{"formula": "Ti₂InGa intermetallic", "sg": "P4/mmm", "xc": "DFT (r2SCAN)", "remark": "without LO-TO splitting", "highest zone-center phonon [cm⁻¹]": 262}
{"formula": "Au₂In₂Sb (gold indium antimonide)", "sg": "P3̄m1", "case": "-4.5% uniaxial strain along [11-20]", "xc": "hybrid DFT (HSE06)", "remark": "without LO-TO splitting", "highest zone-center phonon [cm⁻¹]": 142}
{"formula": "Nb2Pd", "sg": "Fmmm", "case": "-1% biaxial strain in the (100) plane", "xc": "hybrid DFT (HSE06)", "remark": "doubtful: differences from other cells or methods may come from unequal k-meshes, smearings or other settings; without LO-TO splitting", "highest zone-center phonon [cm⁻¹]": 239}
{"formula": "Cs2Li3H5", "sg": "C2/m", "xc": "DFT (r2SCAN)", "remark": "without LO-TO splitting", "highest zone-center phonon [cm⁻¹]": 1063}
{"formula": "V₂GeN", "sg": "P6₃/mmc", "case": "on the lattice of Ti2GeN", "xc": "DFT (PBEsol)", "remark": "without LO-TO splitting", "highest zone-center phonon [cm⁻¹]": 567}
{"formula": "In₂GaAl₂As₅ (indium gallium aluminum arsenide)", "sg": "I4̄m2", "xc": "DFT (PBEsol)", "remark": "without LO-TO splitting", "highest zone-center phonon [cm⁻¹]": 364}
{"formula": "BaCa₄Te₅ (barium calcium telluride)", "sg": "C2/m", "case": "-3% biaxial strain in the (001) plane", "xc": "DFT (r2SCAN)", "remark": "without LO-TO splitting", "highest zone-center phonon [cm⁻¹]": 209}
{"formula": "Hf₂SnGeO₈", "sg": "Cmm2", "xc": "DFT (PBEsol)", "remark": "without LO-TO splitting", "highest zone-center phonon [cm⁻¹]": 780}